Calculations on Vac_Bi (q = 0) in YbBi2O4I in P4/mmm, No. 123 (32-atom cell, chemical potentials of the pure elements) with HSE06 (remark: doubtful: it includes the strain energy of another functional's geometry) yield a defect formation enthalpy ΔHf of 7.05 eV.
With optB88-vdW, we obtain for TaWSSe3 in P-3m1, No. 164 a density of states N(E) averaged over approximately EF ± 0.4 eV of 0.346 states/eV per atom.